Simulation summary

SnSi2Ge3 (Imm2), -1% strain applied along the [001] axis; GFN1-xTB (tight binding); strain energy per atom: 0.489 meV per atom; stress along the uniaxial loading direction (positive for tension): -0.635 GPa